DFT results

strontium tellurate (SrTeO4) (space group P2/c) by r2SCAN meta-GGA => conduction-band effective mass 0.57 m₀